Q: What does PBEsol give for the (112̄0) surface plane of CoPd₃ intermetallic [R3̄m] (5.4 Å thin film)?
A: The electronic density of states near the Fermi level (within about 0.2 eV) is 1.261 states/eV per atom, the spin polarization near the Fermi level is -45.90 % and the maximum site-projected spin moment is 2.115 μ_B.

Task: estimate the LDA result for the (010) surface plane of titanium manganese antimonide TiMnSb [Pnma] (5.7 Å thin film) (remark: doubtful).
Answer: electronic density of states near the Fermi level (within about 0.2 eV) 0.703 states/eV per atom, spin polarization near the Fermi level -36.35 % and maximum site-projected spin moment 3.957 μ_B

Q: What does r²SCAN+rVV10 give for a nanosheet of tantalum telluride TaTe₂ [R3m] (1L)?
A: The electronic density of states near the Fermi level (within about 0.2 eV) is 0.884 states/eV per atom.

Q: What does WC give for the (100) surface plane of barium gold gallium silicide BaAu₂GaSi [P4/nmm] (9.1 Å thin film) (remark: doubtful)?
A: The electronic density of states near the Fermi level (within about 0.2 eV) is 0.523 states/eV per atom.

Q: What does HSE06 give for the (110) surface plane of Ta₃NbMo₂ intermetallic [P4/mmm] (4.5 Å thin film)?
A: The electronic density of states near the Fermi level (within about 0.2 eV) is 0.919 states/eV per atom.

Task: estimate the r²SCAN result for a (100)-cut slab of chromium phosphide CrP₂ (with a thickness of about 7 Å).
Answer: electronic density of states near the Fermi level (within about 0.2 eV) 0.510 states/eV per atom

Q: What does MGGAC give for the (101̄0) surface plane of magnesium iridium gallium germanide Mg₃IrGa₃Ge₂ [P6̄2m] (17.7 Å thin film)?
A: The electronic density of states near the Fermi level (within about 0.2 eV) is 0.344 states/eV per atom.

Task: estimate the PBEsol result for Y₅P₄Sb [R3̄m].
Answer: electronic density of states near the Fermi level (within about 0.2 eV) 0.178 states/eV per atom, isotropic shear modulus μ (Hill approximation) 52.83 GPa, Young's modulus (Voigt–Reuss–Hill average) 131.6 GPa, elastic stiffness c11 149.0 GPa, elastic stiffness c12 45.40 GPa and elastic stiffness c13 61.65 GPa

Q: What does PBEsol give for the (100) surface plane of terbium titanium silicide TbTiSi [P4/nmm] (6.0 Å thin film)?
A: The electronic density of states near the Fermi level (within about 0.2 eV) is 3.224 states/eV per atom, the spin polarization near the Fermi level is -69.29 % and the maximum site-projected spin moment is 5.994 μ_B.

Q: What does r²SCAN+D3(BJ) give for the strontium gold phosphide SrAuP [I4₁md]?
A: The electronic density of states near the Fermi level (within about 0.2 eV) is 0.202 states/eV per atom.

Task: estimate the v2-sregTM result for the (110) surface of Sc5Sb4S [I4/mmm] (11.4 Å film).
Answer: electronic density of states near the Fermi level (within about 0.2 eV) 0.268 states/eV per atom

Task: estimate the PBEsol result for the (10-11) surface of CoNi [P-3m1] (6.2 Å film).
Answer: electronic density of states near the Fermi level (within about 0.2 eV) 1.417 states/eV per atom, spin polarization near the Fermi level -77.24 % and maximum site-projected spin moment 1.790 μ_B